{"compound": "Ag2InAlO2Se2", "space_group": "P1", "method": "HSE06", "volume [Å³ per atom]": 19.9}